Computed values

crystal; symmetry; case; theory; remark; result
HfRhCuAl; F-43m; (110) surface plane, 4.4 Å film; optPBE-vdW; -; mean density of states in a window of roughly ±0.2 eV centred on E_F 1.052 states/eV per atom
Sc5Ag4In; P4/mmm; -; HSEsol; -; mean density of states in a window of roughly ±0.2 eV centred on E_F 0.553 states/eV per atom
Mn2Fe4Co; R3m; (11-20) surface plane, 3.6 Å film; DFT-PBEsol; doubtful; "mean density of states in a window of roughly ±0.2 eV centred on E_F 1.139 states/eV per atom; spin polarisation of the electronic states near the Fermi level -22.04 %; maximum spin magnetic moment on a single atom 3.360 Bohr magnetons"
Cu2Ni3Ge2; R-3m; -; r2SCAN+rVV10; -; mean density of states in a window of roughly ±0.2 eV centred on E_F 0.427 states/eV per atom
SrCo2GeN; Cmcm; -; DFT-HSE06; -; mean density of states in a window of roughly ±0.2 eV centred on E_F 0.323 states/eV per atom
Ca4Ag2ZnGa; R-3m; -; DFT-PBEsol; -; "mean density of states in a window of roughly ±0.2 eV centred on E_F 0.559 states/eV per atom; isotropic shear modulus μ (Hill approximation) 25.17 GPa; modulus of elasticity (Hill average) 62.83 GPa; C11 80.62 GPa; C12 24.85 GPa; C13 19.28 GPa"
SrRuIrSi2; I-4m2; -; HSEsol; -; mean density of states in a window of roughly ±0.2 eV centred on E_F 0.344 states/eV per atom
Mn2Ga2Sn; P-3m1; -; DFT-r2SCAN; -; "mean density of states in a window of roughly ±0.2 eV centred on E_F 0.553 states/eV per atom; spin polarisation of the electronic states near the Fermi level -52.52 %; maximum spin magnetic moment on a single atom 2.631 Bohr magnetons"
ZrMnPt2; -; (100) film, about 8 Å thick, with Co for the outermost Mn; DFT-HSE06; -; "mean density of states in a window of roughly ±0.2 eV centred on E_F 0.314 states/eV per atom; spin polarisation of the electronic states near the Fermi level -17.35 %; maximum spin magnetic moment on a single atom 4.224 Bohr magnetons"
InSn3Bi; P21/m; -; DFT-PBEsol; -; "mean density of states in a window of roughly ±0.2 eV centred on E_F 0.522 states/eV per atom; isotropic shear modulus μ (Hill approximation) 10.87 GPa; modulus of elasticity (Hill average) 30.26 GPa; Voigt-Reuss-Hill Poisson ratio ν_VRH 0.391; speed of sound (longitudinal, polycrystalline) 2.709 km s⁻¹; transverse acoustic velocity v_T in polycrystalline form 1.144 km s⁻¹"
Co4GaSe8; F-43m; (001) surface plane, 5.0 Å film; HSEsol; -; mean density of states in a window of roughly ±0.2 eV centred on E_F 0.386 states/eV per atom
TiSiSb; -; (100) film, about 9 Å thick (on the ordered crystal's own axes); DFT-r2SCAN; -; mean density of states in a window of roughly ±0.2 eV centred on E_F 0.661 states/eV per atom
In2Al; C2/c; (001) surface plane, 13.3 Å film; r2SCAN+D3(BJ)-ATM+SOC; -; mean density of states in a window of roughly ±0.2 eV centred on E_F 0.421 states/eV per atom
rutile MoO2; P42/mnm; -; DFT-PBEsol; -; "mean density of states in a window of roughly ±0.2 eV centred on E_F 0.539 states/eV per atom; spin polarisation of the electronic states near the Fermi level 36.53 %; maximum spin magnetic moment on a single atom 1.200 Bohr magnetons"
RhIr2Te6; C2/m; (110) surface plane, 7.9 Å film; TASK; -; mean density of states in a window of roughly ±0.2 eV centred on E_F 0.552 states/eV per atom
Zr4GaSi; P4/mcc; (101) surface plane, 6.2 Å film; DFT-HSE06; -; mean density of states in a window of roughly ±0.2 eV centred on E_F 0.637 states/eV per atom